Si–N bond-breaking reaction of Si(NH2)3-NHSiH3 (a cluster representing silicon nitride) with F⁻ and NH4⁺ in water, 3 more waters included explicitly, 1 mol dm⁻³ etchant with its components already associated, proceeds associatively | r2SCAN-D4/SMD//B3LYP-D4 (remark: this method missed its lab check; probably overstates the barrier, as another protonated group would leave first; ωB97M-V's Si-N barriers are far below those from measured etch rates) | effective activation Gibbs energy at 25 °C (maximum rise above the lowest preceding minimum, reactants and off-path minima included) 51.0 kJ mol⁻¹ | base-10 logarithm of the per-bond Eyring rate in s⁻¹ at 25 °C and a pre-associated etchant concentration of 1 mol L⁻¹ 3.9
the aqueous cleavage of the Si-N bond of Si(OH)3-NHBH2 (a cluster model of SiBN) by OH⁻, 3 further explicit waters, etchant at 1 mol/L, associative path | PBE0-D3(BJ)/SMD//B3LYP-D4 (remark: this method missed its lab check; ωB97M-V's Si-N barriers are far below those from measured etch rates) | effective activation Gibbs energy at 25 °C (maximum rise above the lowest preceding minimum, reactants included) 74.8 kJ mol⁻¹ | log10 of the pseudo-first-order Eyring rate constant per bond in s⁻¹ at 25 °C and 1 mol/L etchant -0.3
F⁻-mediated Si–N bond scission in aqueous solution at a Si(OH)-NH vertex of the Si4(NH)6 cage (silicon nitride cluster model, H on the other vertices), with 3 extra explicit water molecules and 1 M etchant, via an associative route | r2SCAN-D4/SMD//B3LYP-D4 (remark: this method missed its lab check; ωB97M-V's Si-N barriers are far below those from measured etch rates) | effective activation Gibbs energy at 25 °C (maximum rise above the lowest preceding minimum, reactants included) 42.1 kJ mol⁻¹ | log10 of the pseudo-first-order Eyring rate constant per bond in s⁻¹ at 25 °C and 1 mol/L etchant 5.4
V–O bond cleavage in VO(OH)2-OVO(OH)2 (a cluster model of V2O5) by HCl in aqueous solution, 3 additional explicit water molecules, 1 M preassociated etchant, incoming ligand binds to the metal first | r2SCAN-D4/SMD//B3LYP-D4 (remark: this method missed its lab check; the metal has fewer neighbors than in many solids, so may react far more easily than its film; the metal may hold too few waters; ωB97M-V's barriers on metals are below measured ones; forms with a further bridge, which can be much lower, were left out) | effective activation Gibbs energy at 25 °C (maximum rise above the lowest preceding minimum, reactants included) 55.8 kJ mol⁻¹ | base-10 logarithm of the per-bond Eyring rate in s⁻¹ at 25 °C and a pre-associated etchant concentration of 1 mol L⁻¹ 3.0